Simulation summary

Task: estimate the rev-vdW-DF2 result for the surface reaction Ir(CH2CHCH2)(CO)3_ads → Ir(CH2CCH2)(CO)3_ads + H_ads on Ir(211) with 2.2 × 10¹⁴ cm⁻² of preadsorbed CH2CHCH2 (1.82 nm² surface supercell).
Answer: C-H distance in the transition state (breaking bond) 1.49 Å, magnitude of the transition state's imaginary frequency (rigid slab) 684 cm-1, net Bader charge on the adsorbate in the transition state -0.86 e and zero-point correction to the forward barrier -0.13 eV

Q: What does rev-vdW-DF2 give for the elementary step CH3C(CH)O* → CH2C(CH)O* + H* on the Al/Cu-terminated η2-CuAl(001) surface, with cell axes ordered b < c < a?
A: The C-H distance in the transition state (breaking bond) is 1.94 Å, the magnitude of the transition state's imaginary frequency (rigid slab) is 231 cm-1, the net Bader charge on the adsorbate in the transition state is -2.04 e and the zero-point correction to the forward barrier is -0.19 eV.